DFT results

beta-distrontium silicate (space group P2₁/c), Ga replacing Si (Ga_{Si}), 1 of 4 replaced / r2SCAN / net spin moment of the cell: 1 μB / largest spin moment on one atom: 0.502 μB
CdGa₂Se₂Te₂ (space group C2), As replacing Te (As_{Te}), 1 of 10 replaced / r2SCAN+D4 / net spin moment of the cell: 1 μB / largest spin moment on one atom: 0.415 μB
orthorhombic-II hafnium(IV) oxide, Ag replacing Hf (Ag_{Hf}), x_Ag = 12.5% / TASK / net spin moment of the cell: 0.992 μB / largest spin moment on one atom: 0.249 μB
Ba₂BiTaO₆ (space group R3̄), Pb replacing Bi (Pb_{Bi}), 1 of 4 replaced / PBEsol (remark: doubtful) / net spin moment of the cell: 0.407 μB / largest spin moment on one atom: 0.064 μB
Ra₂LaOsO₆ (space group Fm3̄m), neutral O vacancy (V_{O}), cell size N_atoms = 30 / r2SCAN+D3(BJ) (remark: not the ground state) / net spin moment of the cell: 9 μB / largest spin moment on one atom: 1.645 μB
Rb2Cd2SSe2 (space group C2/m), neutral Cd vacancy, 28-atom cell / LDA (remark: doubtful: the moment doesn't fit the electron count, so bands are partly filled on this k-mesh) / net spin moment of the cell: 0.974 μB / largest spin moment on one atom: 0.178 μB
SrAgCrSe₃ (space group P2₁/m), neutral Se on the Ag site (Se_{Ag}), cell size N_atoms = 24 / MVS (remark: doubtful: the moment doesn't fit the electron count, so bands are partly filled on this k-mesh) / net spin moment of the cell: 12.33 μB / largest spin moment on one atom: 3.439 μB
Zr₃GeO₈ (space group I4̄2m), Mo replacing Zr (Mo_{Zr}) (8-fold site), 1 of 6 replaced / PBEsol / net spin moment of the cell: 2 μB / largest spin moment on one atom: 1.591 μB
reidite (ZrSiO4) (space group I41/a), B substituting for Si, 1 in 10 / optB88-vdW / net spin moment of the cell: 1 μB / largest spin moment on one atom: 0.185 μB
cobalt phosphosulphide (space group Pmn2₁), neutral Co on the S site (Co_{S}), cell size N_atoms = 24 / PBEsol / net spin moment of the cell: 1 μB / largest spin moment on one atom: 0.881 μB
MnPt₈ (space group I4/mmm), neutral Mn on the Pt site (Mn_{Pt}) (next to 1 Mn and 11 Pt), cell size N_atoms = 27 / r2SCAN+rVV10 (remark: doubtful) / net spin moment of the cell: 18.77 μB
LaNiO₆At (space group P312), neutral native O interstitial (Oᵢ), cell size N_atoms = 27 / r2SCAN+rVV10 (remark: doubtful: the cell isn't fully relaxed) / net spin moment of the cell: 1.996 μB / largest spin moment on one atom: 0.141 μB
chalcopyrite silver gallium disulfide (space group I4̄2d), Te replacing Ga (Te_{Ga}), 1 of 8 replaced / vdW-DF2 (remark: doubtful) / net spin moment of the cell: 0.332 μB / largest spin moment on one atom: 0.124 μB
bismuth oxyselenide (space group I4/mmm), Cr replacing Bi (Cr_{Bi}), 1 of 10 replaced / PBEsol / net spin moment of the cell: 3 μB
ordered In₀.₆₂₅Ga₀.₃₇₅N (space group Pm), neutral In vacancy (V_{In}) (site 2 of 5), cell size N_atoms = 32 / r2SCAN+D3(BJ)-ATM / net spin moment of the cell: 3 μB / largest spin moment on one atom: 0.683 μB
Ca₆Sn₂NF (space group I4/mmm), As replacing Sn (As_{Sn}), 1 of 6 replaced / HSE06 (remark: doubtful) / net spin moment of the cell: 0.000 μB / largest spin moment on one atom: 0.000 μB